Crystal, System, Method, Remark, Result
Sb-site-doped InSb (F-43m) with 9.0×10²⁰ S atoms per cm³ (6.25% of that sublattice), "periodically repeated neutral impurity, at the pure host's r2SCAN+rVV10 lattice constants, SOC not included", HSE06 on r2SCAN geometries, "this method missed its lab check; the mass is rough, as the band is strongly mixed; the sampled k-points may miss some valleys", conduction-electron optical mass m_opt 0.219 m0; ωp (unscreened) 2.38 eV
MgZnO₂ (Pmc21) with 12.5% of the Mg sites occupied by Ce (2.6×10²¹ cm⁻³), "long-range-ordered alloy, regularly spaced neutral dopants, constrained to the pristine r2SCAN cell, no SO coupling", HSE06 on r2SCAN geometries, not checked against measurements, computed host Eg without dopants 3.845 eV
zircon-type ZrSiO₄, "F–N complex (F_O–N_O), ground-state configuration in each charge state", hybrid DFT (HSE06), not checked against measurements, "V_rel (q = 0) 3.3 Å3; dE_f/dε for biaxial strain in the (001) plane, tension positive, q = 0 -51 meV/%; strain sensitivity of the defect formation energy under [100] uniaxial tensile stress, signed minimum over orientations (q = 0) -49 meV/%; strain sensitivity of the defect formation energy under [100] uniaxial tensile stress, signed maximum over orientations (q = 0) 0 meV/%"
OH-terminated α-cristobalite SiO₂(101) with 4.9 OH nm⁻² as single silanols, "reaction Mg-O-H* + SiMe3(NMe2) → Mg-O-SiMe3* + HNMe2 (next cycle's ligand exchange; following O-H* + MgCp2 → O-Mg(C5H5)* + CpH and then O-Mg(C5H5)* + H2O → O-Mg(OH)* + CpH; the grafted Mg is bonded to two O and one OH of the surface), lateral cell size 1.63 nm²", HSE06-D3(BJ)//r2SCAN+rVV10 with a ωB97M-V cluster correction, not checked against measurements; other bonds change too; the reference surface relaxed to a lower form; the starting fragment isn't quite the equation's, overall reaction energy ΔE (isolated reactants → isolated products) -0.71 eV; reaction energy from isolated reactants to adsorbed products (before desorption) -1.58 eV; ΔE_des (gaseous product) 0.87 eV